Computed values

| compound | system | functional | energy difference E(S = 1/2) minus E(S = 3/2) [kJ/mol] | energy difference E(S = 5/2) minus E(S = 3/2) [kJ/mol] |
|---|---|---|---|---|
| gaseous Co(hfac)2(H2O)2 | from the crystal with space group C2/c, 2 formula units per primitive cell | r²SCAN on an unrelaxed geometry taken from a crystal | 53 | 236 |